Calculated properties

Crystal  Method  Shortest Si–W bond length between adsorbate and surface [Å]  Shortest N–W bond length between adsorbate and surface [Å]  Internal C-Si bond length of the adsorbate [Å]  Internal Si-N bond length of the adsorbate [Å]  Internal N-C bond length of the adsorbate [Å]
Si(CH<sub>3</sub>)(N(CH<sub>3</sub>)<sub>2</sub>)* on W(110)  rev-vdW-DF2  2.54  2.25  1.89  1.90  1.48